Computed values

interstitial H near the interface of amorphous La2O3 on amorphous SiO2 (5.5 Å into the amorphous La2O3 from interface 1, bonded to 1 La + 1 O at charge +2, bonded to 4 La at charge -1) was studied in DFT-HSE06 (remark: one site in one model; shallow levels aren't counted; includes a wider rearrangement of the stack; its depth differs with its charge), where its stable charge with the Fermi level at the VBM of amorphous La2O3 equals 2 e and its stable charge with the Fermi level at the CBM of amorphous La2O3 equals -1 e.